Simulation summary

r2SCAN run on Ca4LuO(BO3)3 (LuCOB) (Cm, no. 8) (remark: signs depend on the cell's orientation) finished: second harmonic generation (SHG) coefficient d12 = 1.77 pm/V, second harmonic generation (SHG) coefficient d32 = 1.09 pm/V, second harmonic generation (SHG) coefficient d11 = -0.78 pm/V, second harmonic generation (SHG) coefficient d13 = -0.76 pm/V, second harmonic generation (SHG) coefficient d31 = -0.64 pm/V, second harmonic generation (SHG) coefficient d33 = -0.56 pm/V
r2SCAN run on Ba3Lu4O9 (R32, no. 155) (remark: signs depend on the cell's orientation) finished: second harmonic generation (SHG) coefficient d11 = -0.19 pm/V
r2SCAN run on LiAlAs2O7 (C2) (remark: signs depend on the cell's orientation) finished: second harmonic generation (SHG) coefficient d23 = 1.20 pm/V, second harmonic generation (SHG) coefficient d16 = 1.16 pm/V, second harmonic generation (SHG) coefficient d14 = -0.57 pm/V, second harmonic generation (SHG) coefficient d22 = -0.49 pm/V
r2SCAN run on Hf3O3N2 (Cm, no. 8) (remark: signs depend on the cell's orientation) finished: second harmonic generation (SHG) coefficient d13 = 4.08 pm/V, second harmonic generation (SHG) coefficient d11 = -2.60 pm/V, second harmonic generation (SHG) coefficient d12 = -2.54 pm/V, second harmonic generation (SHG) coefficient d32 = -2.35 pm/V, second harmonic generation (SHG) coefficient d33 = 1.96 pm/V, second harmonic generation (SHG) coefficient d31 = 0.53 pm/V
r2SCAN run on Ag2SiSe3 (Cmc21, no. 36) (remark: signs depend on the cell's orientation) finished: second harmonic generation (SHG) coefficient d31 = -29.5 pm/V, second harmonic generation (SHG) coefficient d33 = 28.4 pm/V, second harmonic generation (SHG) coefficient d32 = -25.5 pm/V
r2SCAN run on RhSi3P2 (P1) (remark: signs depend on the cell's orientation) finished: second harmonic generation (SHG) coefficient d32 = 15.0 pm/V, second harmonic generation (SHG) coefficient d12 = -6.81 pm/V, second harmonic generation (SHG) coefficient d31 = 4.43 pm/V, second harmonic generation (SHG) coefficient d14 = -3.65 pm/V
r2SCAN run on RbAlSiO4 (Pna21, no. 33) (remark: signs depend on the cell's orientation) finished: second harmonic generation (SHG) coefficient d32 = 0.44 pm/V, second harmonic generation (SHG) coefficient d33 = -0.26 pm/V, second harmonic generation (SHG) coefficient d31 = 0.00 pm/V
r2SCAN run on CuGaI4 (I-4, no. 82) (remark: signs depend on the cell's orientation) finished: second harmonic generation (SHG) coefficient d14 = -20.0 pm/V, second harmonic generation (SHG) coefficient d31 = 13.9 pm/V
r2SCAN run on BaBPO5 (barium borophosphate) (P3121, no. 152) (remark: signs depend on the cell's orientation) finished: second harmonic generation (SHG) coefficient d11 = 0.01 pm/V
r2SCAN run on BaCu2SnSeS3 (P1, no. 1) (remark: signs depend on the cell's orientation) finished: second harmonic generation (SHG) coefficient d13 = 8.38 pm/V, second harmonic generation (SHG) coefficient d16 = -6.61 pm/V, second harmonic generation (SHG) coefficient d32 = 2.58 pm/V, second harmonic generation (SHG) coefficient d33 = 0.01 pm/V
r2SCAN run on Ag3NSeO3 (R3c, no. 161) (remark: signs depend on the cell's orientation) finished: second harmonic generation (SHG) coefficient d22 = 14.3 pm/V, second harmonic generation (SHG) coefficient d31 = -5.82 pm/V, second harmonic generation (SHG) coefficient d33 = -3.08 pm/V
r2SCAN run on La3WO6(BO3) (P63, no. 173) (remark: signs depend on the cell's orientation) finished: second harmonic generation (SHG) coefficient d33 = -0.81 pm/V, second harmonic generation (SHG) coefficient d31 = 0.49 pm/V
r2SCAN run on Ag2SiS3 (Cc, no. 9) (remark: signs depend on the cell's orientation) finished: second harmonic generation (SHG) coefficient d12 = 12.7 pm/V, second harmonic generation (SHG) coefficient d32 = -11.3 pm/V, second harmonic generation (SHG) coefficient d11 = -10.7 pm/V, second harmonic generation (SHG) coefficient d33 = -5.07 pm/V, second harmonic generation (SHG) coefficient d13 = 4.46 pm/V, second harmonic generation (SHG) coefficient d31 = -4.41 pm/V
r2SCAN run on ordered Sr0.5Ca0.5GeN2 (I-4, no. 82) (remark: signs depend on the cell's orientation) finished: second harmonic generation (SHG) coefficient d14 = 9.63 pm/V, second harmonic generation (SHG) coefficient d31 = -0.33 pm/V
r2SCAN run on ordered Hf0.875Zr0.125O2 (P1, no. 1) (remark: signs depend on the cell's orientation) finished: second harmonic generation (SHG) coefficient d32 = 0.14 pm/V, second harmonic generation (SHG) coefficient d14 = 0.09 pm/V, second harmonic generation (SHG) coefficient d33 = -0.08 pm/V, second harmonic generation (SHG) coefficient d31 = -0.03 pm/V
r2SCAN run on BaSrZnAs2 (Cmc21, no. 36) (remark: signs depend on the cell's orientation) finished: second harmonic generation (SHG) coefficient d33 = 21.4 pm/V, second harmonic generation (SHG) coefficient d32 = -13.2 pm/V, second harmonic generation (SHG) coefficient d31 = 7.06 pm/V
r2SCAN run on Tl3V5O14 (P31m, no. 157) (remark: signs depend on the cell's orientation) finished: second harmonic generation (SHG) coefficient d31 = -17.6 pm/V, second harmonic generation (SHG) coefficient d33 = -3.24 pm/V, second harmonic generation (SHG) coefficient d11 = 2.18 pm/V
r2SCAN run on α-quartz-type beryllium difluoride (remark: signs depend on the cell's orientation) finished: second harmonic generation (SHG) coefficient d11 = 0.06 pm/V
r2SCAN run on IrAsS (Pca21, no. 29) (remark: signs depend on the cell's orientation) finished: second harmonic generation (SHG) coefficient d32 = -6.20 pm/V, second harmonic generation (SHG) coefficient d33 = -4.72 pm/V, second harmonic generation (SHG) coefficient d31 = -0.01 pm/V
r2SCAN run on KAs (P212121) (remark: signs depend on the cell's orientation) finished: second harmonic generation (SHG) coefficient d14 = -13.8 pm/V
r2SCAN run on epsilon-vanadium oxyphosphate (Cc, no. 9) (remark: signs depend on the cell's orientation) finished: second harmonic generation (SHG) coefficient d11 = -19.8 pm/V, second harmonic generation (SHG) coefficient d33 = -16.2 pm/V, second harmonic generation (SHG) coefficient d31 = -3.77 pm/V, second harmonic generation (SHG) coefficient d32 = -3.34 pm/V, second harmonic generation (SHG) coefficient d13 = 3.23 pm/V, second harmonic generation (SHG) coefficient d12 = -2.14 pm/V
r2SCAN run on ordered Mg0.5Zn0.5Co2S4 (F-43m, no. 216) (remark: signs depend on the cell's orientation) finished: second harmonic generation (SHG) coefficient d14 = 16.4 pm/V
r2SCAN run on melilite-type Ba2MgGe2O7 (remark: signs depend on the cell's orientation) finished: second harmonic generation (SHG) coefficient d14 = 0.05 pm/V
r2SCAN run on CaBiO3 (R3, no. 146) (remark: signs depend on the cell's orientation) finished: second harmonic generation (SHG) coefficient d22 = 13.4 pm/V, second harmonic generation (SHG) coefficient d33 = -7.79 pm/V, second harmonic generation (SHG) coefficient d31 = 6.80 pm/V, second harmonic generation (SHG) coefficient d11 = 4.49 pm/V